DFT results

PET-OMAD-S (machine-learned potential) run on ordered Si0.5Ge0.125Sn0.375 [R3m, no. 160], biaxially strained by +1% in the (0001) plane finished: mean atomic volume = 25.6 Å3/atom
DFT-PBEsol run on chalcostibite CuSbS2 [Pnma], -0.8% biaxial strain in the (001) plane finished: ΔE vs. the undeformed cell = 0.870 meV per atom, mean in-plane stress σ_∥ (positive = tensile) = -0.882 GPa
r2SCAN+D3(BJ) run on Zn2PN3 [Cmc21], -2% uniaxial strain along [100] finished: average high-frequency dielectric constant = 5.021, orientationally averaged refractive index in the long-wavelength limit = 2.241
DFT-PBEsol run on Li2S4SiZn [I-42m, no. 121] (remark: without LO-TO splitting) finished: highest optical phonon frequency at Γ = 528 cm^-1
hybrid DFT (HSE06) run on Ga3InN5Sc [Imm2, no. 44] finished: calculated band gap = 2.03 eV
DFT-PBEsol run on Cd2Hg2MgSe5 [I-4m2, no. 119], -3.6% uniaxial strain parallel to [110] finished: calculated band gap = 0.00 eV
PET-MAD-S 1.6 (machine-learned potential) run on Ca2SrBr6 [P-62m] (remark: without LO-TO splitting) finished: highest optical phonon frequency at Γ = 176 cm^-1
hybrid DFT (HSE06) run on Li3AsSe3S [Cm] finished: mean atomic volume = 23.0 Å3/atom
PET-OMAD-S (machine-learned potential) run on ordered In2.5Ga0.5S4 [I-4, no. 82], +1% uniaxial strain parallel to [110] finished: lowest optical-branch frequency at the BZ center (negative for an imaginary mode) = 32.96 cm^-1
DFT (r2SCAN) run on Ba2H2BrCl3 [Pm] finished: E_f = -2.15 eV per atom
DFT (LDA) run on Ag2Sb [Fm-3m, no. 225] finished: E_f = 0.14 eV per atom
DFT (LDA) run on Ni2Te [Cmcm, no. 63], biaxially strained by +0.5% in the (010) plane finished: mean atomic volume = 16.5 Å3/atom